Calculated properties

formula & space group & theory & heat of formation [eV per atom] \\
\hline
Cs2TlI3 & P-3m1 & PBE & -1.3 \\
kesterite copper zinc germanium sulfide & - & HSEsol & -0.6 \\